Calculated properties

an N vacancy near the interface of Si3N4 on Si(111), 4.2 Å into the amorphous Si3N4 from interface 2, at a site bonded to 3 Si by TASK (remark: one site in one model; includes a wider rearrangement of the stack; not converged with the cell's size; the same calculation in HSE06 missed its lab check) => U_eff = E(q+1) + E(q−1) − 2E(q) at q = 0 0.92 eV